DFT results

Crystal, Space group, System, Theory, Remark, Result
perovskite SrHfO3 with 4 Ca for Sr in 8 formula units, -, "one quasi-random cell, stress-free, space group Pm, pseudocubic axes a ≤ b ≤ c, single domain at 0 K and fixed strain", PBEsol, "not checked against measurements; the perovskite cell's tilts and polarity may come from its cation order; the cell is polar, so this may be a frozen ferroelectric's response", a-axis relative permittivity between −1 and +1 MV/cm 36.8; electric-field-induced polarisation in the a direction at 1 MV/cm 3.17 μC/cm²; ESD at 1 MV/cm along a 1.58 J/cm³
Li2CuSn, F-43m, after r2SCAN structural relaxation, PBEsol, -, ρ₀λ figure of merit in the constant-mean-free-path approximation 11.1 ×10⁻¹⁶ Ω m²
CH3CH(CH3)O adsorbed on Si-terminated C49-TiSi2(021) (axes a < c < b), -, -, r2SCAN+rVV10//rev-vdW-DF2, the same calculation in rev-vdW-DF2 missed its lab check, "formation energy (gas-phase references: CH4, H2O, H2) 0.56 eV"
gaseous PH2(OiPr), -, name: isopropoxyphosphine, binary-encounter-Bethe (BEB) theory on Hartree-Fock orbitals with an ωB97M-V threshold, not checked against measurements, total electron-impact ionization cross section at 10 eV 0.0467 Å²; total electron-impact ionization cross section at 12 eV 0.422 Å²; total electron-impact ionization cross section at 15 eV 1.41 Å²; total electron-impact ionization cross section at 20 eV 4.18 Å²; total electron-impact ionization cross section at 30 eV 8.49 Å²; total electron-impact ionization cross section at 50 eV 12.2 Å²
TaN, Fm-3m, "in tension along [100], other stresses relaxed", r2SCAN, "in r2SCAN the structure is unstable, or nearly so, even before it's strained", elastic modulus E in the small-strain limit 725 GPa
clean monoclinic HfO2(-111) slab, -, "N atom (in C4H10N; bonded to H and C, and to Hf of the surface) of reacted SiH2(NHtBu)2 (split into C4H12NSi (on Hf and O) and C4H10N (on Hf)), θ = 0.76 nm⁻²", r2SCAN on r2SCAN+rVV10 geometries, other products may be lower, "ground-state QTAIM charge of N -1.32 e; net Bader charge of the core-ionized nitrogen atom, core-hole charge included -1.24 e; ΔN_Bader of the adsorbate (core-hole state minus ground state, overestimates charge transfer) 0.28"
S substitutional at the Zr site of freestanding single-layer 1T-ZrS2, -, -, HSE06, -, favored charge state with the Fermi energy at the gap centre 0.00 e; maximum stable charge state 2 e; lowest stable charge state -2 e
gas-phase reaction SeMe(NEtMe) → SeMe + NEtMe, -, -, a collision-limit estimate on PBE0-D3(BJ), not checked against measurements, "upper-bound log10 k(p→∞) at 200 °C, with k in s⁻¹ -2.0; upper-bound log10 k(p→∞) at 300 °C, with k in s⁻¹ 1.6; upper-bound log10 k(p→∞) at 400 °C, with k in s⁻¹ 4.2"
adsorbate-free anatase TiO2(101), -, "ordered monolayer of the thiol C10H5F17S (R-SH → RS* + H*, R = 1H,1H,2H,2H-perfluorodecyl, H* on a surface anion), areal density 2.58 nm⁻², 1-molecule supercell", r2SCAN+rVV10 on rev-vdW-DF2 geometries, "not checked against measurements; protons moved, so the layer isn't quite the equation's product", grafting energy per molecule from the vapour onto the ungrafted surface (favourable when negative) -1.72 eV
C (carbon), Fd-3m, point defect Na(i), G0W0 from r2SCAN + r2SCAN relaxation energies, the carriers may be the host's own; a lower state may be missing; the host's gap may be too narrow; not converged with the cell's size; not checked against measurements, (1+/0) defect level above the top of the valence band 4.31 eV
"N–Ga pair (neutral atoms, isolated)", -, "lowest state found, E_int/Vnn, with Vnn the nuclear repulsion energy", scalar-relativistic r2SCAN, not checked against measurements, ratio of the interatomic potential to the unscreened nuclear Coulomb repulsion at 1.5 Å -0.000241; ratio of the interatomic potential to the unscreened nuclear Coulomb repulsion at 1.6 Å -0.000803
"NiSi(010) without adsorbates, in the Pnma convention that takes b as the shortest axis", -, "reaction H2 → H* + H*, 1.13 nm² supercell", optB88-vdW//r2SCAN+rVV10, r2SCAN+rVV10 missed its lab check on barriers; the slab has a lower form, activation energy Ea referenced to the adsorbed state 0.44 eV; apparent activation energy relative to the separated reactants 0.34 eV
reaction MoF6* + H* → MoF5* + HF* on Si-terminated tetragonal MoSi2(112) precovered with 7.3 H per nm², -, surface cell area 1.24 nm², rev-vdW-DF2, "a lower path, on which other bonds change too, may exist", "Mo-F bond length in the transition state (breaking bond) 3.65 Å; transition-state F–H distance for the bond being formed 1.14 Å; imaginary frequency of the transition state (magnitude, rigid slab) 680 cm^-1; transition-state net Bader charge of the adsorbate -1.12 e; zero-point energy correction to the forward activation energy -0.11 eV"
β-Si3N4(0001) termination carrying 6.0 NH2 + 6.0 NH per nm², -, "surface N atom (bonded to 2 H and Si, and to Hf of the adsorbate; donating an H bond to N; 0.1 Å above the adsorbate-free surface's top heavy atom; one of 2 alike) beside the adsorbed product of the step N-H* + N-Hf(NH2)3* → (N)2Hf(NH2)2* + NH3 (earlier: HfCl4 binds at N-H and loses Cl as HCl, then NH3 replaces the grafted group's Cl with NH2, releasing HCl (three times)), θ = 0.67 nm⁻²", r2SCAN+rVV10, the product may have lower forms, shortest N–H bond length 1.01 Å; d_max(N–H) 1.02 Å; N–Si bond length 1.75 Å; surface–adsorbate N–Hf bond length 2.60 Å; H···N distance as donor D in D–H···N 2.30 Å
a-InGaZnO4 cooled at a rate of 3 × 10¹² K/s, -, "In atom (neighbours O at 2.10, 2.11, 2.15, 2.18, 2.19 and 2.26 Å; nearest metal Ga at 2.98 Å), pristine structure from quench run 7", HSE06 ΔSCF on r2SCAN geometries, not checked against measurements; a learned potential made the glass, "In 3d chemical shift in binding energy, referenced to the average of all In sites in the defect-free film -0.63 eV"
gaseous PH2Me, -, name: methylphosphine, r2SCAN-D4//ωB97X-D3(BJ), not checked against measurements, AIE 8.74 eV